{"compound": "ZnSb2", "space_group": "P21/c", "method": "r²SCAN+rVV10", "volume [Å³/atom]": 30.5}
{"compound": "Be3SiP2Se2", "space_group": "P-4m2", "method": "r²SCAN", "volume [Å³/atom]": 16.9}
{"compound": "ZnSi2Se", "space_group": "R3m", "method": "HSE06", "complexity factor of the electrons in HSE06": 3.1, "electron mass in HSE06, in the lightest direction [mₑ]": 0.23, "electron mass in HSE06, in the heaviest direction [mₑ]": 0.35, "least vertical distance from the electrons' band to the next, near its edge, in HSE06 [eV]": 0.48, "assured complexity factor of the electrons in HSE06": 3.1, "assured density-of-states mass of the electrons in HSE06 [mₑ]": 0.63}
{"compound": "RuFe3S8", "space_group": "P2/m", "method": "HSE06", "theoretical least direct gap [eV]": 2.70, "theoretical band gap with spin-orbit coupling [eV]": 2.13}
{"compound": "D022 TiAl3", "space_group": "I4/mmm", "method": "r²SCAN", "product of λ and the phonons' mean square energy in r2SCAN, with any correction for spin-orbit coupling [meV²]": 192, "logarithmic mean energy of the phonons that couple in r2SCAN, with any correction for spin-orbit coupling [meV]": 30.7}
{"compound": "AlTl2Ge4BO12", "space_group": "I-4", "method": "r²SCAN", "theoretical band gap [eV]": 4.71}
{"compound": "Ge7Te8 (0001) surface", "space_group": "P-3m1", "method": "r²SCAN", "surface energy [J/m2]": 0.03}
{"compound": "orpiment (As2S3)", "system": "temperature: 600, bands: hse06, doping: 21", "method": "Boltzmann transport at a constant relaxation time (r²SCAN's bands fitted to HSE06's, with spin-orbit coupling)", "Seebeck coefficient with 10²¹ electrons per cm³ at 600 K from the bands alone [μV/K]": -123, "conductivity mass with 10²¹ electrons per cm³ at 600 K [mₑ]": 2.00, "complexity factor with 10²¹ electrons per cm³ at 600 K": 1.3, "peak power factor with electrons at 600 K for 10 fs [μW/(cm K²)]": 23.7, "peak power factor with electrons at 600 K for 10 fs along the best axis [μW/(cm K²)]": 25.4, "ratio of the best axis's peak power factor with electrons at 600 K to the worst axis's at that doping": 1.2}
{"compound": "Bi2Al9CaSb7Te", "space_group": "R3m", "method": "r²SCAN", "shear modulus [GPa]": 30, "Young's modulus [GPa]": 74}
{"compound": "AlScYLaO6", "space_group": "P21", "method": "HSE06", "theoretical least direct gap [eV]": 6.28, "density [g/cm³]": 5.65, "energy above competing phases [meV/atom]": 46}
{"compound": "Rb2Si2O5", "space_group": "R-3", "method": "r²SCAN", "shear modulus [GPa]": 12, "Young's modulus [GPa]": 32, "lab value": "Rb2Si2O5 (amorphous): shear modulus = 13.9 GPa"}
{"compound": "ordered Hf0.5Zr0.25Ti0.25N", "space_group": "R-3m", "method": "isotropic Eliashberg theory in r²SCAN", "superconducting temperature by isotropic Eliashberg theory [K]": 11.2}
{"compound": "SnCs2Te4", "space_group": "C2", "method": "DD-RSH-CAM with spin-orbit coupling", "theoretical band gap [eV]": 2.27}
{"compound": "ordered Hg0.5Cd0.25Zn0.25Te", "space_group": "P-42m", "method": "r²SCAN+rVV10", "density [g/cm³]": 6.87, "energy above competing phases [meV/atom]": 10, "cohesive energy [eV/atom]": 2.15}
{"compound": "TiNb2Se", "space_group": "P4/nmm", "system": "(001) surface", "method": "r²SCAN", "work function [eV]": 4.31}
{"compound": "Pb2InNa", "space_group": "P4/mmm", "method": "r²SCAN", "net moment [μB/atom]": 0.00}
{"compound": "Be5CdSe6", "space_group": "P-4m2", "method": "HSE06", "net moment [μB/atom]": 0.00}
{"compound": "La5Ni2Al3", "space_group": "Cmcm", "method": "r²SCAN", "net moment [μB/atom]": 0.00}
{"compound": "Zr4AlN2", "space_group": "Cmcm", "method": "r²SCAN", "resistivity at 300 K of a square wire 8 nm wide in r2SCAN, with any correction for spin-orbit coupling [μΩ cm]": 29.7, "Drude lifetime of the electrons at 300 K in r2SCAN, with any correction for spin-orbit coupling [fs]": 11.1, "phonon-limited resistivity at 77 K by Ziman's formula in r2SCAN, with any correction for spin-orbit coupling [μΩ cm]": 4.49, "plasma energy in r2SCAN, with any correction for spin-orbit coupling [eV]": 3.27, "rise of the phonon-limited resistivity with temperature at 300 K in r2SCAN, with any correction for spin-orbit coupling [% per K]": 0.408, "ratio of the highest to the lowest resistivity by direction in r2SCAN, with any correction for spin-orbit coupling": 3.86}
{"compound": "SiNF7", "space_group": "R3m", "method": "the Bethe-Salpeter equation for an X-ray absorption spectrum (on r²SCAN's bands)", "cross-section at the first peak of the N K edge by the Bethe-Salpeter equation [Mb]": 24.88}
{"compound": "AlB2-type MnB2", "method": "r²SCAN", "net moment [μB/atom]": 0.00, "lab value": "saturation moment per atom = 0.19 μB (per Mn atom, corrected for Mn3B4 impurity)"}
{"compound": "Zr2N", "space_group": "I41/amd", "method": "PBEsol", "volume [Å³/atom]": 16.0}
{"compound": "SnZnO2", "space_group": "Pnnm", "method": "r²SCAN+rVV10", "bulk modulus [GPa]": 42}
{"compound": "Ta3Li3OS2F12", "space_group": "P4/n", "method": "DD-r²SCANH with spin-orbit coupling", "theoretical band gap [eV]": 6.41}
{"compound": "half-Heusler RhThSb", "system": "temperature: 900, bands: hse06, carriers: holes, doping: 19", "method": "strained cells' stresses (r²SCAN)", "longitudinal modulus, as AMSET was given it [GPa]": 183}
{"compound": "TaNb6Al", "space_group": "Pmm2", "system": "(211) surface", "method": "r²SCAN", "surface energy [J/m2]": 2.43}
{"compound": "NaTlO2", "space_group": "I-42d", "method": "r²SCAN+rVV10", "energy of formation [eV/atom]": -1.12}
{"compound": "chalcopyrite SnBeP2", "method": "r²SCAN+rVV10", "energy of formation [eV/atom]": -0.30}
{"compound": "In2LiPTeS", "space_group": "Imm2", "system": "temperature: 300", "method": "Boltzmann equation in PET-MAD, on a structure that the potential relaxed and DFT didn't", "mean lattice thermal conductivity at 300 K by the Boltzmann equation in a learned potential [W/(m K)]": 12.31, "lattice thermal conductivity in its best direction at 300 K by the Boltzmann equation in a learned potential [W/(m K)]": 16.48, "lattice thermal conductivity in its worst direction at 300 K by the Boltzmann equation in a learned potential [W/(m K)]": 5.09, "ratio of the best direction's lattice thermal conductivity to the worst's at 300 K by the Boltzmann equation in a learned potential": 3.23, "mean lattice thermal conductivity with one isotope of each element at 300 K by the Boltzmann equation in a learned potential [W/(m K)]": 12.65, "mean width of the phonons, as a share of their frequency, at 300 K by the Boltzmann equation in a learned potential [%]": 0.91}
{"compound": "ordered W0.5Mo0.5O2", "space_group": "P21", "method": "HSE06", "theoretical band gap [eV]": 0.00}
{"compound": "Mg6BaSi2As2", "space_group": "R-3m", "method": "r²SCAN", "density [g/cm³]": 3.11, "energy above competing phases [meV/atom]": -1, "cohesive energy [eV/atom]": 3.13}
{"compound": "Sn2ZrO6", "space_group": "Cmmm", "system": "temperature: 300", "method": "Boltzmann equation in r²SCAN", "mean lattice thermal conductivity at 300 K by the Boltzmann equation in r2SCAN [W/(m K)]": 24.37, "lattice thermal conductivity in its worst direction at 300 K by the Boltzmann equation in r2SCAN [W/(m K)]": 19.80, "ratio of the best direction's lattice thermal conductivity to the worst's at 300 K by the Boltzmann equation in r2SCAN": 1.65, "mean width of the phonons, as a share of their frequency, at 300 K by the Boltzmann equation in r2SCAN [%]": 1.10, "share of the lattice thermal conductivity that is tunnelling between modes at 300 K by the Boltzmann equation in r2SCAN [%]": 3.00}